Compound	System	Theory	Remark	Smallest-magnitude principal value of the ⁴⁷Ti hyperfine tensor [MHz]	Principal titanium-47 hyperfine parameter of intermediate magnitude [MHz]	Largest-magnitude principal value of the ⁴⁷Ti hyperfine tensor [MHz]	Core spin-polarisation contribution to the ⁴⁷Ti Fermi contact term [MHz]
anatase titania	H-N pair (H_i–N_O), charge +1, spin 1/2, about Cs symmetry, nucleus: Ti with 5 O at 1.87 to 1.99 Å and 1 N at 2.07 Å, 2.07 Å from the atom with the most spin, mean of 2 alike	HSE06	this charge is never the stable one	2.69	3.08	3.50	-1.44